| Crystal | Symmetry | measured | Functional | E_form [eV per atom] |
|---|---|---|---|---|
| Y5Si3C | P6_3/mcm, hexagonal | - | DFT (r2SCAN) | -0.72 |
| U3AgK4S8 | R-3m, rhombohedral | - | r²SCAN+rVV10 | -1.60 |
| TiTa3 | Fm-3m | - | DFT (r2SCAN) | 0.06 |
| IrFe4V | C2/m, monoclinic | - | DFT (r2SCAN) | -0.18 |
| IrPaSi2 | Cmcm, orthorhombic | - | DFT (r2SCAN) | -0.90 |
| Pt3RuNb4 | Pmmm, orthorhombic | - | DFT (r2SCAN) | -0.60 |
| atacamite Cu2O3H3Cl | - | formation enthalpy = -396.2 kcal/mol for Cu4Cl2(OH)6 (atacamite) | r²SCAN+U | -0.97 |
| CsMn(HSO4)(SO4)·2H2O | P1, triclinic | - | r²SCAN+U | -1.58 |
| ordered La2Sn0.5Ge0.5 | P2_1/m, monoclinic | - | DFT (r2SCAN) | -0.70 |
| Zn5Ag4Rh | P4/mmm, tetragonal | - | DFT (r2SCAN) | -0.14 |
| Rh5MgSc2B2 | P4/mbm, tetragonal | - | DFT (r2SCAN) | -0.87 |
| BaYAu2Sb2 | P-3m1 | - | r²SCAN+rVV10 | -0.97 |
| V3ZrB4 | Pmm2, orthorhombic | - | DFT (r2SCAN) | -0.79 |
| Y3SiS2 | P-3m1, trigonal | - | DFT (r2SCAN) | -1.81 |
| C12H28O4P2PtS4 | P-1, triclinic | - | r²SCAN+rVV10 | -0.38 |
| Ag3Cu2Pd2 | Cmmm, orthorhombic | - | DFT (r2SCAN) | -0.04 |